Calculated properties

Calculations on SnCrTe₃ (P2₁/m) with r²SCAN+rVV10 yield a density of states at the Fermi level of 0.37 per eV per atom.
With r2SCAN, we obtain for PdNdP (P6₃/mmc) a mean ε2 over 800–2500 nm (interband only, no Drude term) of 8.4.